First-principles data

| Formula | Symmetry | Case | Functional | Result |
|---|---|---|---|---|
| Y₂Sc₃ | I4/mmm, No. 139 | (110) facet, 4.8 Å slab | PET-OMAD-S (machine-learned potential) | surface energy 0.87 J/m² |
| PrLiIn₅ | P4/mmm, No. 123 | - | r2SCAN | volume 24.8 Å³ per atom |